Crystal & Space group & Case & Theory & Remark & Electron effective mass [mₑ] & measured \\
\hline
ordered In0.5Al0.5P & #115 & - & LDA (VWN) & - & 0.13 & - \\
ScGaAl2O6 & #146 & - & GGA-PBE & - & 0.47 & - \\
ScBN2 & #156 & - & GGA-PBEsol & - & 1.83 & - \\
defect chalcopyrite CdGa2Te4 & - & - & GGA-PBE & - & 0.11 & - \\
Sr2HfSnO6 & P4/mmm & at 2 GPa & r²SCAN & - & 0.34 & - \\
Sr2HgB2O6 & #166 & - & GGA-PBE & - & 0.36 & - \\
HfSiN2O & #9 & - & GGA-PBE & - & 0.83 & - \\
SnLaSbTe4 & - & atomically thin sheet & revTPSS & - & 0.29 & - \\
KBSi2O6 & P212121 & +1.5% uniaxial strain along [001] & r²SCAN & - & 0.52 & - \\
YInAlN3 & #156 & - & GGA-PBEsol & - & 0.43 & - \\
MgCdZn4O6 & Cm & -0.8% uniaxial strain along [010] & GGA-PBE & - & 0.16 & - \\
TaNbO5 & #10 & +2.4% (001) biaxial strain, out-of-plane dimension fixed & r²SCAN & doubtful & 1.37 & - \\
MgCdAs2O7 & #5 & - & GGA-PBEsol & - & 0.33 & - \\
KCu2NbSe4 & #40 & biaxially strained by -0.8% in the (001) plane & r²SCAN & doubtful & 1.48 & - \\
Cu2InGaO4 & #12 & under an applied pressure of 5 GPa & r²SCAN & - & 0.48 & - \\
InI & - & sheet, +0.5% uniaxial strain in its plane, at right angles to a shortest lattice vector & GGA-PBE & doubtful & 0.24 & - \\
BaAl2HfO6 & P4/mmm & - & revPBE & - & 0.58 & - \\
ordered Mg0.5Zn0.5O & #8 & biaxially strained by -1% in the (010) plane & GGA-PBEsol & - & 0.27 & - \\
ScGaMgO4 & #160 & - & LAK & - & 0.45 & - \\
ordered Ga0.2Al0.8As & #82 & constrained to the GaAl4P5 lattice & GGA-PBE & doubtful & 0.31 & - \\
ordered Mg0.5Zn0.5Se & #156 & - & LDA & - & 0.12 & - \\
Li4TiO4 & #63 & uniaxial [001] strain of +1% & GGA-PBE & doubtful: the k-points may have missed a band edge, or a crossing of bands & 5.44 & - \\
SnBiSbTe4 & - & atomically thin sheet, +2% in-plane uniaxial strain perpendicular to the shortest lattice vector & LAK & - & 0.53 & - \\
Cd5ZnS2Se4 & P3m1 & - & LDA & - & 0.06 & - \\
PbF2 & Fm-3m & - & GLLB-SC & - & 0.74 & - \\
Sn3SiC4 & P-43m & +1.6% biaxial strain in the (001) plane & LDA & - & 0.40 & - \\
Li2TaNbO6 & #148 & uniaxial [1-100] strain of -2% & GGA-PBEsol & doubtful & 0.61 & - \\
MgZn4O5 & R3m & -1.5% biaxial strain in the (0001) plane & GGA-PBEsol & - & 0.19 & - \\
TiO2 & #154 & +2.4% (0001) biaxial strain, out-of-plane dimension fixed & GGA-PBEsol & doubtful & 1.14 & unstrained TiO2 (anatase, I41/amd): electron mass = 1 m_e (approximate) \\
In5Ga3Te8 & C2 & - & r²SCAN & doubtful & 0.17 & - \\
ordered W0.5Mo0.5O3 & #35 & uniaxial [001] strain of +1.5% & r²SCAN & doubtful & 0.40 & - \\
InPO4 & #152 & - & MS2 & - & 0.48 & - \\